Simulation summary

| Crystal | Symmetry | System | Functional | Remark | Calculated band gap [eV] |
|---|---|---|---|---|---|
| Ba₂CdF₆ | P3̄m1 | cell parameters taken from Ba₂MgF₆ | mBEEF | - | 6.40 |
| MoAlO₄ | Cmmm | - | DFT (PBEsol) | - | 0.00 |
| HgPdAu₆ | I4/mmm | - | HSEsol | - | 0.00 |
| AlSc₂In | P4/mmm | - | HSE06 hybrid DFT | - | 0.00 |
| Ga₃AlPSb₃ | Amm2 | cell parameters taken from Ga₃AlPAs₃ | HSE06 hybrid DFT | - | 0.61 |
| SrPdH4 | Immm | - | HSE06 hybrid DFT | - | 2.34 |
| SrPdH₆ | R3̄m | uniaxially strained by -2.25% along [0001] | HSE06 hybrid DFT | - | 2.74 |
| MgCdZn₂O₄ | I4̄2m | - | DD-PBE0 | - | 2.64 |
| NiPt₅Co₂ | I4/mmm | - | OFR2 | - | 0.00 |
| ZrPd | P4/nmm | - | DFT (PBEsol) | - | 0.00 |
| YSc₂Ga₂N₅ | R3̄m | - | GW (G0W0@r2SCAN) | - | 1.79 |
| orthorhombic Cd₂SnO₄ | - | - | LAK | - | 1.42 |
| Al₃BNP₃ | Cm | external pressure of 6 GPa | DD-r2SCANH | - | 0.96 |
| SnSi₅C₆ | P31m | - | GFN1-xTB (tight binding) | - | 2.83 |
| Hf₃SnO₈ | I4̄2m | +2.4% (001) biaxial strain | HSE06 hybrid DFT | - | 5.12 |
| Ba₄Y₃LuO₁₀ | Cm | -1% (010) biaxial strain | vdW-DF-cx | - | 2.70 |
| W₄V₂CN₅ | P3m1 | cell parameters taken from Nb₄V₂CN₅ | SCAN | - | 0.00 |
| In₃AlAs₂Sb₂ | Fmm2 | - | r2SCAN0 | - | 1.23 |
| Ca2BeN2 | I4/mmm | - | HSE06 hybrid DFT | - | 2.02 |
| TiMoAu | P4/nmm | - | HISS+SOC | - | 0.00 |
| Ga₂Al₂As₃Sb | Cmm2 | - | HSE06 hybrid DFT | - | 1.15 |
| VFe4 | I4/mmm | - | SCAN | doubtful | 0.00 |
| Pd2InF8 | C2/m | -1% uniaxial strain along [010] | optB88-vdW | - | 0.00 |
| Zn4SSe2Te | R3m | - | DFT (PBEsol) | - | 0.36 |